Computed values

perovskite BaZrO3 with 2 N substituting for O and 1 O vacancy per 8 formula units, lowest arrangement found, stress-free, space group Pm, pseudocubic axes a ≤ b ≤ c by PBEsol on r2SCAN+rVV10 geometries (remark: not checked against measurements) => mean Born effective charge of Ba along a 2.72 e, mean Born effective charge of Ba along b 2.65 e, mean Born effective charge of Ba along c 2.80 e, mean Born effective charge of Zr along a 5.84 e, mean Born effective charge of Zr along b 6.05 e, mean Born effective charge of Zr along c 5.46 e
perovskite-type BaTiO3 incorporating 1 Al on the Ti sublattice and 1 H in the interstices per 8 formula units, lowest arrangement found, stress-free, space group P1, pseudocubic axes a ≤ b ≤ c by PBEsol on r2SCAN+rVV10 geometries (remark: not checked against measurements) => mean Born effective charge of Ba along a 2.77 e, mean Born effective charge of Ba along b 2.77 e, mean Born effective charge of Ba along c 2.86 e, mean Born effective charge of Ti along a 6.54 e, mean Born effective charge of Ti along b 5.91 e, mean Born effective charge of Ti along c 5.74 e
BaTiO3 (perovskite, 8 f.u.) with 1 Ga-for-Ti and 1 Ta-for-Ti substitutions, lowest arrangement found, stress-free, space group Cm, pseudocubic axes a ≤ b ≤ c by PBEsol on r2SCAN+rVV10 geometries (remark: not checked against measurements) => mean Born effective charge of Ba along a 2.79 e, mean Born effective charge of Ba along b 2.79 e, mean Born effective charge of Ba along c 2.83 e, mean Born effective charge of Ti along a 6.25 e, mean Born effective charge of Ti along b 6.25 e, mean Born effective charge of Ti along c 6.00 e